Simulation summary

DFT (PBE) run on CoFe₂Ni₄Pd (space group C2/m), +1.5% axial strain in the [010] direction finished: maximum first-shell Pd–neighbour separation r_max = 2.580 Å, mean lateral strain ε_lat = -0.539 %
SevenNet-0 (machine-learned potential) run on NbMo3 (space group P4/mmm) (remark: without LO-TO splitting) finished: top zone-centre optical mode = 193 cm^-1
r²SCANh run on HfS₂Se₂Zr (space group P3m1), under biaxial strain of -1.2% in the (0001) plane finished: calculated electronic band gap = 1.02 eV
DFT (PBE) run on FeIrMn₆N₂ (space group Fm3̄m), under biaxial strain of -2.4% in the (001) plane (remark: doubtful) finished: mean density of states in a window of roughly ±0.2 eV centred on EF = 1.270 states/eV per atom, strain energy = 26.41 meV per atom
DFT (PBE) run on Ru2Co2NiSi10 (space group R3m), +0.75% uniaxial strain along [0001] finished: lattice parameter a = 3.798 Å, lattice parameter c = 49.91 Å, calculated density = 5.269 g cm⁻³, mean nearest-neighbor separation = 2.355 Å, minimum distance from Ni to its nearest neighbors = 2.340 Å, maximum first-shell Ni–neighbour separation r_max = 2.382 Å
DFT (PBEsol) run on chalcopyrite As₂MgSi (space group I4̄2d) finished: average volume per atom = 23.3 A^3/atom
HSEsol run on BeSiZr (space group P6₃/mmc), under biaxial strain of -3% in the (112̄0) plane finished: calculated electronic band gap = 0.00 eV
PET-OMat-S (machine-learned potential) run on Ru₂SiSn (space group P6̄m2) finished: lowest optical phonon frequency at Γ (imaginary shown as negative) = -158.7 cm^-1